r²SCAN predicts that amorphous Ta50C25N25 (without spin, neighbours within 0.45 Å of the summed covalent radii) (remark: a learned potential made the glass) has a mean number of C neighbours of C of 0.21, a N_C-Ta (mean number of Ta around C) of 5.48, a N_N-Ta (mean number of Ta around N) of 4.87, a N_Ta-C (mean number of C around Ta) of 2.74, a N_Ta-N (mean number of N around Ta) of 2.43 and a mean number of Ta neighbours of Ta of 10.38.